Computed values

[r2SCAN+rVV10] tetragonal BaSr2SnO (barium strontium tin oxide) (P4/mmm, tetragonal), (100) slab, outermost layer half a layer of BaSrO, subsurface SrSn: vacuum work function = 1.83 eV
[r²SCAN] monoclinic W2La2Si2C (100) surface (C2/m, monoclinic), outermost layer half a layer of La, subsurface Si: vacuum work function = 3.63 eV